{"formula": "Cs₂AuBi", "sg": "#63", "case": "biaxial ε∥ = +1.5%, (001) plane", "xc": "GGA-PBEsol", "energy relative to the unstrained cell [meV/atom]": 1.431, "mean in-plane stress, positive in tension [GPa]": 0.365}
{"formula": "ordered Ba₀.₅Sr₀.₅Al₂O₄", "sg": "#1", "xc": "r2SCAN meta-GGA", "remark": "doubtful: it includes the strain energy of another functional's geometry", "energy of formation [eV per atom]": -3.37}